Computed values

| Compound | Theory | Remark | Result |
|---|---|---|---|
| amorphous SiO2/HfO2 gate stack with 50% B–50% Pb oxide dipole layer | r2SCAN | a learned potential made the glass | threshold voltage shift -0.707 V; added thickness 2.65 Å; ΔE per cation vs. crystalline oxide -0.328 eV |
| Sr(0001) [P63/mmc] deposited on FeSi(100) [P213] | r²SCAN+rVV10 with HSE06 band edges | this method failed a lab check: a barrier's change between two metals on one substrate | electron Schottky barrier 0.794 eV; hole Schottky barrier 0.662 eV |
| P63/mmc Nb2AlC(0001) on R-3m Sb2Te3(0001) | r²SCAN+rVV10 | - | minimum atom–atom distance between film and substrate 2.72 Å; interface dipole 0.491 eV |
| GaP(110) [F-43m]/BaGeO3(001) [P212121] heterointerface | r²SCAN+rVV10 with HSE06 band edges | - | band offset VBM(GaP) − VBM(BaGeO3) 3.32 eV; band offset CBM(GaP) − CBM(BaGeO3) 0.0295 eV |